Calculations on V_O near the Al2O3/Ge(001) interface (3.4 Å into amorphous Al2O3 from interface 2, the lower (001) face of Ge against Al2O3, site bonded to 3 Al) with HISS (remark: one site in one model; shallow levels aren't counted; a nearby site is lower; a lower state of another sort isn't counted; includes a wider rearrangement of the stack; a lower structure may be missing) yield a single stable charge state over the full range of EF in the Ge gap of 2 e.
Calculations on an extra O atom in amorphous Ta50Si20N30 (in one cell, at the highest saddle of the easiest endless path, with nearby atoms Si 1.75, Ta 2.05, Ta 2.19, Ta 2.21 Å away) with r2SCAN (remark: a learned potential made the glass; no mode is imaginary here, as the unstable one also moves the host) yield an O vibrational frequency (frozen host, lowest of three modes) of 219 cm^-1, a middle of the three O normal-mode frequencies in a rigid host of 499 cm^-1 and a highest of the three local vibrational mode (LVM) frequencies of O in the frozen host of 617 cm^-1.
With ωB97M-V//ωB97X-D3(BJ), we obtain for the gas-phase dissociative electron attachment e⁻ + pyrrole → C4H4N (SMILES C1=C[N]C=C1) + H⁻ (remark: not checked against measurements) a thermochemical threshold at 0 K of 3.27 eV.
With r2SCAN+rVV10, we obtain for vacancy-compensated antipolar Pbca-Hf0.5Zr0.5O2 (6.25 cation% Gd, 3.12 cation% Ce, 1.56% of O sites vacant) (zero pressure, one Zr15Hf14Gd2CeO63 SQS) a mean Gd charge state from Bader partitioning, positive for electron loss of 2.21 e, a mean Hf charge state from Bader partitioning, positive for electron loss of 2.73 e, a mean Zr charge state from Bader partitioning, positive for electron loss of 2.69 e, a mean Ce charge state from Bader partitioning, positive for electron loss of 2.37 e and a mean O charge state from Bader partitioning, positive for electron loss of -1.35 e.
Calculations on Ru interstitial in a-TaB2 (inserted into the largest voids, then relaxed, average over sites) with RPBE on r2SCAN geometries (remark: the same calculation in r2SCAN missed its lab check; a learned potential made the glass; single hops understate the barrier to diffusion) yield a smallest single-jump activation barrier of 1.73 eV and an insertion energy at the transition state of the easiest hop, with respect to bulk Ru of 1.94 eV.
Calculations on the gas-phase reaction InF3(NH3) → InF3 + NH3 with PBE0-D3(BJ) yield a d(In-N) to the leaving ligand in the reactant of 2.264 Å, a cumulative Wiberg-Mayer bond order of the leaving ligand to the remaining fragment of 0.39, a relaxed stretching force constant of the bond being broken of 110 N/m, a Bader charge of the leaving ligand in the reactant of 0.17 e and an electronic dissociation energy to unrelaxed fragments of 158 kJ mol⁻¹.
With LAK on r2SCAN geometries, we obtain for an O atom (bonded to 2 In and 1 Ga; 2.42 Å from the defect) at interstitial H (charge +1; as a hydroxyl; nearest metals In at 2.5 Å, In at 2.7 Å, Ga at 3.0 Å, In at 3.2 Å and In at 3.3 Å) in amorphous In-Ga-Zn oxide (In:Ga:Zn = 1:4:1) (remark: such values missed their lab check; a learned potential made the glass) a ¹⁷O quadrupole coupling constant (C_Q) of 4.72 MHz.
With PBEsol, we obtain for NbNiP [Pnma, no. 62] (r2SCAN-relaxed structure, b < a < c) an average Fermi velocity of 3.66 ×10⁵ m/s.
With r2SCAN, we obtain for ZrO2:Pb (Pca2₁, 6.25% cation-site substitution, 3.12% of O sites vacant for charge balance) (σ = 0, Zr30Pb2O62 SQS (one configuration), homogeneous P reversal through Pbcm, O anions traversing the metal planes) (remark: not checked against measurements) a polarization reversal barrier of 126.6 meV per formula unit, a total energy change on polarization reversal with the dopant configuration frozen of 0.1 meV per formula unit and a switched charge density along c divided by two (Ps) of 64.6 μC/cm2.
With HSE06 on r2SCAN geometries, we obtain for Ia-3 In2O3 with 9.5×10²⁰ Nb atoms/cm³ occupying 3.12% of the In positions (neutral impurity under periodic boundary conditions, site surrounded by 6 O, site-symmetry group 2, cell held at the undoped r2SCAN lattice, without spin-orbit coupling) (remark: not checked against measurements; another form is close in energy, and other methods may prefer it; its carriers just fill a band of the ordered array, and might be free in a random alloy) a mean energy of the third-lowest Nb d level in the conduction band (above the valence band edge) of 5.45 eV, a bottom of the third-lowest Nb d level in the conduction band (above the valence band edge) of 5.44 eV, a top of the third-lowest Nb d level in the conduction band (above the valence band edge) of 5.46 eV, a filling of the third-lowest Nb d level in the conduction band of 0.0 % and a share on Nb of the third-lowest Nb d level in the conduction band of 49 %.
Calculations on the elementary step SiH2Cl2* + * → SiHCl2* + H* on Mo5Si3(110) with Si termination with r2SCAN+rVV10//rev-vdW-DF2 (remark: not checked against measurements) yield a ΔE of reaction with adsorbates at infinite separation of -0.76 eV.
With transition-state theory on optB88-vdW//r2SCAN+rVV10, we obtain for HfCl4 adsorbed on a full inhibitor layer of (dimethylamino)trimethylsilane (bound by SiMe3(NMe2) → SiC5H14N* + ½ H2; 1.9 per nm²), less one molecule per cell, on bare Ru(0001) (1.57 nm² cell) (remark: not checked against measurements; with estimated vibrations) an Arrhenius E_des for intact molecular desorption at 250 °C of 2.66 eV, a common logarithm of k_des in s⁻¹ for the molecularly adsorbed species leaving intact at 150 °C of -14.1, a common logarithm of k_des in s⁻¹ for the molecularly adsorbed species leaving intact at 250 °C of -8.0 and a common logarithm of k_des in s⁻¹ for the molecularly adsorbed species leaving intact at 350 °C of -3.9.
Calculations on an O atom (of a hydroxyl; neighbours Ga at 1.90 Å (which has 4 O), In at 2.61 Å (6 O); H at 0.984 Å; 0.98 Å from the defect) at interstitial H (charge +1; as a hydroxyl; nearest metals Ga at 2.4 Å, In at 2.6 Å, In at 2.7 Å, In at 2.8 Å and In at 3.1 Å) in amorphous multicomponent oxide with In, Ga and Zn cations in a mole ratio of 2:1:3 with HSE06 on r2SCAN geometries (remark: such values missed their lab check; a learned potential made the glass; the sign means little, as η is near 1) yield a ¹⁷O quadrupole coupling constant (C_Q) of 5.67 MHz and an asymmetry parameter of the nuclear quadrupole interaction of 0.98.
With ωB97X-D3(BJ), we obtain for gaseous NHEt⁻ (singlet, anion of: ethylaminyl radical) a zero-point energy correction of 2.069 eV.
Calculations on SiH adsorbed on Ni/Si-terminated NiSi(010) (axes b < a < c) with r2SCAN+rVV10//rev-vdW-DF2 (remark: the same calculation in rev-vdW-DF2 missed its lab check) yield a formation energy relative to SiH4(g) and H2(g) of -0.91 eV.
Calculations on a periodic (110) heterostructure of alternating SrTiO3 and BaZrO3 perovskite layers (3 and 1 cation planes in turn, stress-free, space group Pmc21, pseudocubic axes a ≤ b, single domain at 0 K and fixed strain) with LDA (remark: the same calculation in r2SCAN+rVV10 missed its lab check; the cell is polar, so this may be a frozen ferroelectric's response; its symmetry isn't settled; omits the quantum motion that keeps real SrTiO3 non-polar) yield an average static dielectric constant of 111, a static permittivity ε⊥ perpendicular to the layers of 84.4, an εs along a of 146, a static dielectric tensor component εbb of 146 and a static εr along c of 40.2.
With PBEsol, we obtain for the (132) surface of Rh [Fm-3m] (unreconstructed, vicinal to (111)) (remark: not checked against measurements) a WF of 4.81 eV. Measurements on Rh (Fm-3m) find a work function of 4.98 eV (thermionic).
With PBEsol, we obtain for Zn-doped zincblende Al0.67Sc0.33N (18.8% cation substitution) with charge-compensating vacancies on 6.25% of the N sites (zero pressure, one Al23Sc16Zn9N45 SQS) (remark: not checked against measurements) an a-axis lattice parameter of 4.596 Å.
Calculations on PHBr2 → PHBr + Br (gas phase) with CCSD(T)//ωB97X-D3(BJ) (remark: not checked against measurements) yield a bond dissociation energy at 0 K of 2.61 eV.
Calculations on the gas-phase reaction HfCl3(hmds) → HfCl3 + hmds (hmds: bis(trimethylsilyl)amido) with PBE0-D3(BJ) (remark: not checked against measurements) yield a bond dissociation enthalpy, ΔH_298 of 468.0 kJ mol⁻¹ and a ΔrS(298 K, 1 bar) of 214 J/(mol K).
With ωB97M-V//r2SCAN+rVV10, we obtain for the reaction CF3COOH → O2CCF3* + H* (opening one of the surface's Si-O bonds) on amorphous SiO2 with 4.1 OH per nm² (1.45 nm² cell) (remark: r2SCAN+rVV10 missed its lab check on barriers; a lower path may exist; one patch of a glass that a learned potential made; the slab has a lower form) an activation energy from the adsorbed state of 1.53 eV and an apparent barrier (transition state vs. separated reactants) of 0.55 eV.
Calculations on the reaction Al(NMe2)2* + F* + HNMe2(g) → Al(NMe2)3* + HF(g) at a top Al atom (originally bonded to 3 O and 3 F) on fluorinated α-Al2O3(0001), with 15.3 F per nm² (1.37 nm² cell) with rev-vdW-DF2//r2SCAN+rVV10 (remark: not checked against measurements; a state may be metastable; the last uptake includes an O atom's return to its site) yield a reaction energy for uptake of the ligand of 1.96 eV.
With ωB97X-D3(BJ), we obtain for gaseous AlCl2(OiPr)⁺ (doublet, cation of: dichloro(isopropoxo)aluminium) a zero-point energy correction of 2.709 eV.
Calculations on H_i in rhombohedral LaAlO3 [R-3c, no. 167] (defect charge of +1) with r2SCAN (remark: such values missed their lab check) yield an initial-state shift in O 1s core-electron binding energy (ΔCEBE) from its perfect-crystal value, for a single atom 3.0 Å from the defect center of 0.09 eV, an oxygen 1s initial-state core-level shift (CLS) in binding energy with respect to the pristine crystal, for the one atom with the lower value among 2 inequivalent types 3.2 Å from the center of the defect of 0.04 eV, an initial-state ΔEB(O 1s) w.r.t. perfect crystal (one atom at r = 3.2 Å from defect center, higher-valued of 2 site types at this r) of 0.18 eV, an initial-state shift in O 1s core-electron binding energy (ΔCEBE) from its perfect-crystal value, for a single atom 3.6 Å from the defect center of 0.27 eV and an initial-state shift in O 1s core-electron binding energy (ΔCEBE) from its perfect-crystal value, for a single atom 4.8 Å from the defect center of 0.21 eV.
With LDA on r2SCAN+rVV10 geometries, we obtain for (111)-oriented polar orthorhombic Hf0.5Zr0.5O2 (space group Pca2_1) between short-circuited (0001)-oriented ruthenium electrodes (6 cation planes thick, ordered alloy, hcp Ru strained to fit the film, abrupt single-domain model, polarization counted from cubic fluorite, with 1 O added for each outermost cation at its top interface, polarized toward the top interface) (remark: the same calculation in HSE06 missed its lab check) an electron barrier height for polarization directed away from the interface of 1.57 eV, an EC − EF at the interface that the polarisation points towards of 2.23 eV, an EF − EV at the interface that the polarisation points away from of 2.41 eV and a hole barrier height for polarization directed toward the interface of 1.75 eV.
With ωB97X-D3(BJ), we obtain for the transition state of the gas-phase reaction HN(CH3)2 + Si(OH)(OSiH3)3 → H2O + Si(OSiH3)3(N(CH3)2) (singlet path, step 2 of 2; second reactant: a molecular model of a lone silanol; surface modeled: silica) a H-N internuclear distance for the bond broken in going from reactants to products of 1.16 Å, a Mayer bond order of the H–N bond broken in the reaction of 0.60, a Si-O internuclear distance for the bond broken in going from reactants to products of 2.71 Å, a Mayer bond order of the Si–O bond broken in the reaction of 0.05, a H–O distance (bond formed in the reaction) of 1.36 Å and a bond order (Mayer) of the H–O bond formed on going from reactants to products of 0.40.
With scalar-relativistic r2SCAN, we obtain for the rubidium–mercury neutral-atom pair in isolation (lowest-lying state found, measured from the free-atom dissociation limit) (remark: not checked against measurements) an interaction energy at a separation of 1.4 Å of 50.84 eV, an interaction energy at a separation of 1.5 Å of 35.22 eV, an interaction energy at a separation of 1.6 Å of 24.73 eV, an interaction energy at a separation of 1.8 Å of 12.71 eV, an interaction energy at a separation of 2 Å of 6.858 eV and an interaction energy at a separation of 2.2 Å of 3.836 eV.
Calculations on a Ga atom (bonded to 4 O; 3.39 Å from the defect) at interstitial H (charge +1; as a hydroxyl; nearest metals Ga at 2.4 Å, Ga at 2.5 Å, Ga at 3.0 Å, Ga at 3.3 Å and Ga at 3.4 Å) in amorphous Ga2O3 with HSE06 on r2SCAN geometries (remark: such values missed their lab check; a learned potential made the glass) yield a ⁷¹Ga quadrupole coupling C_Q (eQV_zz/h) of 21.9 MHz.
With r2SCAN+rVV10, we obtain for a C atom (in C2H5; bonded to 2 H and C, and to 2 Ru of the surface; one of 2 alike) of reacted GaEt3 (split into C2H5Ga (on Al and Ru) and 2 × C2H5 (on Ru)) on bare RuAl(110) (coverage 1.00 per nm²) (remark: other products may be lower) a length of the shortest carbon–hydrogen bond of 1.10 Å, a longest C–H bond of 1.16 Å, a d_C-C of 1.50 Å, a minimum adsorbate–substrate bond length d(C–Ru) of 2.20 Å, a maximum C–Ru bond distance to the substrate of 2.31 Å and a Δz above the uppermost heavy atom of the adsorbate-free surface of 1.8 Å.
Calculations on an O atom (bonded to 1 Ga and 2 Zn; to 1 In, 1 Ga and 2 Zn without the defect; 3.16 Å from the defect) at an O vacancy (charge 0; the missing O was bonded to 1 In and 3 Zn; nearest metals Zn at 1.8 Å, In at 1.9 Å, Zn at 2.3 Å and Zn at 2.7 Å) in low-density a-InGaZnO4 (ρ = 5.24 g/cm³) with HSE06 on r2SCAN geometries (remark: such values missed their lab check; a learned potential made the glass) yield a ¹⁷O quadrupole coupling constant (C_Q) of 4.06 MHz.
With r2SCAN, we obtain for lithium diffusion via vacancies in CuAl2 [I4/mcm, no. 140] (replacing aluminum, paired with a vacancy on the Al sublattice, rich limits from elemental solids or vacancy formation energy falling to zero, secondary compounds ignored) (remark: this method missed its lab check; an upper bound; diffusion in real samples may be far faster) an activation energy for diffusion including vacancy formation in the copper-rich limit of 1.60 eV and an activation energy for diffusion including vacancy formation in the aluminum-rich limit of 1.84 eV.
Calculations on H_i in a-In-Ga-Zn-O (In:Ga:Zn = 2:3:1) (average over samples) with HSE06 (remark: a learned potential made the glass; the activation energy is too high, to judge by measurements) yield a migration energy for long-range transport measured from the global-minimum site, charge state +1 of 1.43 eV.